Be2InAsTe2 (space group Cmc21) by r²SCAN+rVV10 => bulk modulus 59 GPa
BiInHf2O8 (space group P2), (120) surface, on: anion by r2SCAN => adsorption energy of H on an anion -2.16 eV